## LiAc2USe6 [R3]
hybrid DFT (HSE06) results
calculated smallest valence-to-conduction band separation at the same k-point: 2.33 eV

## CmNi2Pt3 [P6/mmm]
DFT (r2SCAN) results
distance between the nearest nickel and platinum atoms: 2.53 angstrom
Cm–Ni nearest-neighbor distance: 3.06 angstrom

## Sc2Ni6C [P4/mmm]
DFT (r2SCAN) results
shear modulus: 51.0 GPa
modulus of elasticity in tension: 139 GPa
Poisson ratio: 0.37
ρ_calc: 7.12 g/cm3
bulk modulus B: 174 GPa
AU: 0.48

## C5H6N3NaO7 [P21/m]
r2SCAN+rVV10 results
bulk modulus: 23 GPa

## Sr3CoMn2O9 [C2/m]
r2SCAN+U results
reflectivity at 450 nm: 28 %
reflectivity at 550 nm: 37 %
reflectivity at 633 nm: 35 %
reflectivity at 650 nm: 33 %

## Ti5Ga2P2 [Cmce]
DFT (r2SCAN) results
3p orbital population per P atom (occupied states): 3.7
phosphorus 3p band centre (filled states only, Fermi level at zero): -4.58 eV

## V6WRe [P4/mmm]
DFT (r2SCAN) results
avg. Bader charge (V): 0.57 e
avg. Bader charge (W): -1.45 e
avg. Bader charge (Re): -1.95 e

## HfNiRuZn [Pmmm]
DFT (r2SCAN) results
unscreened Drude plasma frequency ħω_p: 3.03 eV
minimum unscreened plasma energy over polarizations: 2.70 eV
lowest plasmon energy: 16.77 eV
solar absorptance of an opaque sample: 43 %
visible transmittance T_vis at a film thickness of 10 nm: 16 %
spectral extent of optical hyperbolicity: 0.00 eV

## PrTl3 [Pm-3m]
DFT (r2SCAN) results
N(EF) with SOC: 0.59 per eV per atom

## Fe2ScO2(BO3) [Pbam]
r2SCAN+U results
∂Eg/∂p: -16.1 meV/GPa
calculated derivative of the band gap with respect to ln V: 2.57 eV
calculated volume deformation potential of the minimum direct band gap: 2.57 eV
d ln M/d ln V: 0.04
bulk modulus B: 160 GPa

## K6MnF12 [R-3]
hybrid DFT (HSE06) results
largest unsigned sphere-projected magnetic moment among manganese sites: 2.55 μB
largest unsigned sphere-projected magnetic moment among fluorine sites: 0.34 μB

## TiCrRhZn [F-43m]
DFT (r2SCAN) results
V/N: 14.1 Å^3/atom